Simulation summary

Q: What does r2SCAN meta-GGA give for Mg5TiIn2 in Amm2 (remark: metallic, and in good metals electrons carry most of the heat)?
A: The bulk over shear modulus is 1.82, the longitudinal sound speed is 4.82 km/s, the transverse sound speed is 2.72 km/s, the mean sound speed is 3.02 km/s, the Debye temperature is 325 K and the minimum lattice thermal conductivity is 0.75 W/(m K).